{"formula": "a free-standing (100) film of 8 cation layers cut from rock salt (Fm-3m) MgO", "case": "at +2% biaxial strain, bare", "xc": "r2SCAN+rVV10", "remark": "not checked against measurements", "E_surf (mean of both faces, relative to the equally strained crystal) [J/m²]": 1.4, "energy relative to the bulk rock salt (Fm-3m) phase without strain [meV per cation]": 211, "energy of the equally strained crystal that it was cut from relative to the bulk rock salt (Fm-3m) phase without strain [meV per cation]": 15.6, "absolute electrostatic potential energy difference between the vacuum regions on either side of the slab [eV]": 0.00}
{"formula": "amorphous phase of Al2O3", "case": "reaction Al-O + H2O → Al-OH + H-O of one molecule with one Al-O bond, at one 1.78 Å bond picked as typical, with the attacked Al bonded to 5 O, and the leaving O to 3 Al at angles of 129° and 136° to the bond", "xc": "r2SCAN on r2SCAN+rVV10 geometries", "remark": "the same calculation in r2SCAN+rVV10 missed its lab check on reaction energies; a learned potential made the glass; other bonds change too; the search is unsure in glasses with a metal; the attacked bond doesn't fully break", "overall reaction energy from the free gas molecule and guest-free glass to the product (negative if downhill) [eV]": 0.57}
{"formula": "gas-phase dissociative electron attachment e⁻ + VO(OMe)3 → VO(OMe)2 + OCH3⁻", "xc": "ωB97M-V//ωB97X-D3(BJ)", "remark": "not checked against measurements", "thermodynamic energy threshold E_thr at 0 K [eV]": 1.94}
{"formula": "Ru", "sg": "P63/mmc", "case": "jump of one solute Mo atom into a neighboring Ru vacancy, 2.7 Å jump with fractional vector 1, 1, 0", "xc": "PBEsol", "remark": "not checked against measurements", "forward hop barrier [eV]": 1.98}